First-principles data

Compound	Symmetry	System	Theory	Remark	Result
KrF2	P42/mnm	at 4 GPa	HSE06+D3(BJ)	-	computed smallest direct gap 5.289 eV; enthalpy relative to the I4/mmm structure 31.68 meV/atom
PtVNb2	No. 131	NSP calculation	DFT (PBEsol)	-	volume 15.9 Å³ per atom
C12H28NiP2Se4	No. 14	pressurized to 3 GPa	DFT (r2SCAN)	doubtful	hole mass (harmonic mean over directions) 7.314 m_e
C2H5O3Re	No. 14	pressurized to 4.5 GPa	r²SCAN+D3(BJ)	doubtful: two programs disagree under rVV10	hole mass (harmonic mean over directions) 2.642 m_e
ZnCdPb2Se4	No. 47	-	vdW-DF2	-	density of states within about 0.2 eV of the Fermi level 0.261 states/eV per atom
ZnPt4Zr2Mg	No. 166	-	r²SCAN+SOC	-	density of states within about 0.2 eV of the Fermi level 0.488 states/eV per atom
GaPt2Sc	No. 63	-	DFT (PBEsol)	-	density of states within about 0.2 eV of the Fermi level 0.451 states/eV per atom; shear modulus (Hill average) 52.95 GPa; Young's modulus (Hill average) 143.4 GPa; Poisson's ratio (Hill average) 0.355; longitudinal speed of sound in a polycrystal 4.267 km/s; transverse speed of sound in a polycrystal 2.026 km/s
C6H6N4O2	P-1	-	HSE06+D3	-	computed smallest direct gap 4.039 eV
PbSnIn2Cu8Sb4	No. 65	constrained to the Au8In2SnPbSb4 lattice	DFT (r2SCAN)	-	density of states within about 0.4 eV of the Fermi level 0.515 states/eV per atom
Al4RhIr3	No. 10	-	DFT (r2SCAN)	-	volume 13.8 Å³ per atom
GeBi2S2Te2	No. 25	-	DFT (r2SCAN)	-	density 6.119 g/cm³; mean distance to the nearest neighbour 2.651 Å; lattice constant a 5.839 Å; lattice constant b 6.056 Å; lattice constant c 12.43 Å; mean distance from the Bi site to its first shell of neighbours 3.033 Å
CoFeTaTi	No. 216	biaxially strained by -1% in the (001) plane	DFT (LDA)	doubtful	magnetocrystalline anisotropy (positive for an easy axis) -0.029 meV/atom; magnetocrystalline anisotropy per volume (positive for an easy axis) -0.364 MJ/m³; orbital moment of the most magnetic element 0.041 μB; energy relative to the unstrained cell 1.378 meV/atom; mean in-plane stress, positive in tension -1.255 GPa
C4H3IN2	Pnma	-	PBEsol+D3(BJ)	-	electron effective mass 1.05 electron masses
BiSbO2Se	Cmmm	-2.25% biaxial strain in the (001) plane	MS1	-	energy relative to the unstrained cell 11.11 meV/atom; mean in-plane stress, positive in tension -4.345 GPa
MgHg3SeTe3	P3m1	-	DFT (PBEsol)	-	lowest optical phonon at the zone centre (negative if imaginary) 17.90 cm⁻¹
HfZn3AlGa2	P1	-	r²SCAN+SOC	doubtful: it includes the strain energy of another functional's geometry	formation energy -0.18 eV per atom
Mn2FeNi2CoAl2	P-4m2	on the lattice of Mn2FeIr2CoAl2	DFT (r2SCAN)	doubtful: the run may have ended in a false, metastable or unconverged electronic or spin state	magnetic moment 1.52 μB per atom
TaWMo2Co12	P-6m2	-1% biaxial strain in the (0001) plane	DFT (PBEsol)	-	magnetic moment 0.14 μB per atom
AlTi2ScO6	No. 146	-	DFT (PBEsol)	-	formation energy -3.12 eV per atom
MgGeZn4O6	P3	on the lattice of MgCdZn4O6	DFT (PBEsol)	doubtful: a control may not isolate what it is meant to, or may not be quite as described	mean distance to the nearest neighbour 1.991 Å; mean distance from the Ge site to its 4 nearest neighbours 2.142 Å
SnGeSTe	Pm	+3% uniaxial strain along [010]	hybrid DFT (HSE06)	-	computed smallest direct gap 0.980 eV; hole mass (harmonic mean over directions) 0.228 m_e
Ta5Sc	No. 12	-	MACE-MPA-0 (machine-learned potential)	-	formation energy 0.12 eV per atom
Ir2Co7Y3	No. 166	-	DFT (PBEsol)	-	formation energy -0.21 eV per atom
AgTeS2	No. 31	-	DFT (LDA)	-	density of states within about 0.2 eV of the Fermi level 0.210 states/eV per atom